## rutile IrO2, (100) surface, 6.8 Å thick film
GGA-PBE results
mean nearest-neighbor separation: 1.960 Å
geometric slab thickness excluding atomic radii: 6.560 Å
shortest interatomic distance: 1.956 Å

## InTe in Fm-3m, (001) surface, 9.4 Å film
GGA-PBE results
mean nearest-neighbor separation: 3.116 Å
geometric slab thickness excluding atomic radii: 6.652 Å
shortest interatomic distance: 3.089 Å